According to r²SCAN+rVV10, the reaction MoCp2H2 → C10H11Mo* + H* (by C-H scission; MoCp2H2 = bis(cyclopentadienyl)dihydridomolybdenum) on pristine Cu(111) (supercell area of 0.88 nm²) has a Bader charge of the reacting Cu atom at the transition state of 0.18 e, a Bader charge of the reacting C atom at the transition state of -0.32 e and a Bader charge of the reacting H atom at the transition state of -0.06 e.

At the r2SCAN meta-GGA level, a Zn atom (bonded to 4 O; 3.79 Å from the defect) at an O vacancy holding one H (charge +1; as H on metal; the missing O was bonded to 2 In and 2 Zn; nearest metals Zn at 1.8 Å, Zn at 1.9 Å, In at 2.0 Å, In at 2.6 Å and In at 3.7 Å) in amorphous indium gallium zinc oxide with an atomic ratio of In:Ga:Zn = 4:2:3 (remark: such values missed their lab check; a learned potential made the glass) shows a ⁶⁷Zn NMR quadrupolar coupling parameter C_Q of 34.4 MHz and an EFG asymmetry parameter η of 0.53.